Simulation summary

Within DFT-r2SCAN, monoclinic ZrO2 (P21/c) (-1.2% uniaxial strain along [010]) (remark: without LO-TO splitting) is found to have a highest zone-center phonon frequency of 756 cm⁻¹. In experiments on unstrained ZrO2 (monoclinic, P21/c), the highest zone-centre phonon is 757 cm⁻¹ (highest Raman-active mode, Raman spectroscopy). Cr2GaC (C2/m) was studied in PET-OMat-S (machine-learned potential) (remark: without LO-TO splitting), where its highest zone-center phonon frequency equals 686 cm⁻¹. Within DFT-PBEsol, CaSnAs2 (I-42d, no. 122) (remark: without LO-TO splitting) is found to have a highest zone-center phonon frequency of 240 cm⁻¹. ZnPd2In (Fm-3m, no. 225) was studied in rVV10 (remark: without LO-TO splitting), where its highest zone-center phonon frequency equals 162 cm⁻¹. Within DFT-r2SCAN, D022 NbAl3 (I4/mmm, no. 139) (uniaxial [100] strain of -0.5%) (remark: without LO-TO splitting) is found to have a highest zone-center phonon frequency of 368 cm⁻¹. Within PET-OMAD-S (machine-learned potential), Hf3Al2B4 (R32, no. 155) (uniaxial [1-100] strain of -0.8%) (remark: without LO-TO splitting) is found to have a highest zone-center phonon frequency of 752 cm⁻¹. Within DFT-r2SCAN, rock salt ScSe (under biaxial strain of +2% in the (001) plane) (remark: without LO-TO splitting) is found to have a highest zone-center phonon frequency of 248 cm⁻¹. TiTaNiAu (P4mm) was studied in DFT-PBEsol (remark: without LO-TO splitting), where its highest zone-center phonon frequency equals 266 cm⁻¹.